Computed values

[r2SCAN] K4Nb2O7 (C2/m): formation enthalpy = -2.49 eV atom⁻¹
[r2SCAN] TaNb5Ru4 (C2/m), 99Ru Mössbauer spectrum: average Mössbauer isomer shift (IS) referenced to ruthenium metal = 0.03 mm/s
[r2SCAN] YFe2In (Pmma): d ln M/d ln V = 0.68, K = 84.0 GPa
[r2SCAN+rVV10] BaI3 (P-1): calculated E_gap = 1.71 eV
[r2SCAN] Ti6CoNi2 (Amm2): mean imaginary dielectric constant ε₂ due to interband transitions at wavelengths of 800 to 2500 nm = 40
[HSE06] Ra2CdWO6 (Fm-3m): calculated Eg^dir = 4.71 eV, calculated electronic band gap Eg with SOC included = 4.47 eV, calculated min. direct gap (incl. SOC) = 4.70 eV
[r2SCAN] SmNiSi3 (Cmmm): bulk modulus B0 = 125 GPa
[r2SCAN+U] Cu3Mn(PO4)4 (Pm): μ_0M_s = 0.15 T, spin polarization at EF = 59 %
[r2SCAN] Y5PtCu2 (I4/mcm): ωp = 2.15 eV, root-mean-square Fermi velocity = 2.11 ×10⁵ m/s, interconnect figure of merit ρλ = 24.5 ×10⁻¹⁶ Ω m², smallest intraband plasma frequency = 1.89 eV, maximum Drude plasma frequency = 2.27 eV, resistivity–mean free path product along the best axis = 22.2 ×10⁻¹⁶ Ω m²
[r2SCAN+rVV10] Rb2Na2CdP2 (R-3m): cell volume per atom = 32.9 Å³ per atom
[r2SCAN] Ca2Rh4GaSn3 (P-4m2) (remark: metallic, and in good metals electrons carry most of the heat): B/G = 4.38, speed of sound (longitudinal) = 4.33 km s⁻¹, sound velocity vT (shear mode) = 1.81 km s⁻¹, Debye velocity = 2.05 km s⁻¹, Debye temperature = 223 K, lower limit of lattice thermal conductivity = 0.59 W/m-K
[r2SCAN] PdPt2Te4 (C2/m): imaginary part of the interband dielectric function at 3 eV = 7.8, imaginary part of the interband dielectric function at 5 eV = 8.3
[r2SCAN] Ti4C2S (Cmcm): formation enthalpy = -1.10 eV atom⁻¹
[r2SCAN] WRuB (Pnma): C11 = 481 GPa, C12 = 245 GPa, C13 = 198 GPa, C22 = 575 GPa, C23 = 230 GPa, C33 = 597 GPa
[r2SCAN] PdIn (P213): R(450 nm) = 51 %, R(550 nm) = 61 %, R(633 nm) = 64 %, R(650 nm) = 64 %
[r2SCAN] Au3In3Sb (R-3): ωp = 5.10 eV, root-mean-square Fermi velocity = 7.83 ×10⁵ m/s, interconnect figure of merit ρλ = 16.0 ×10⁻¹⁶ Ω m², smallest intraband plasma frequency = 4.60 eV, maximum Drude plasma frequency = 5.34 eV, resistivity–mean free path product along the best axis = 14.8 ×10⁻¹⁶ Ω m²